Simulation summary

crystal, case, functional, remark, BE(Zr 3d5/2) relative to E_vac of the surface prior to adsorption (single-line experimental calibration) [eV]
pristine (-111) facet of m-ZrO2, "surface Zr atom (bonded to 6 O, and to C of the adsorbate; 0.9 Å below the adsorbate-free surface's top heavy atom) beside intact adsorbed AlMe2Cl, coverage 0.75 per nm²", PBEsol ΔSCF on r²SCAN+rVV10 geometries, "its lab check passed, but had no case like this; its calibration, in a metal, may not carry over; less sure for a transition metal in a compound", 186.53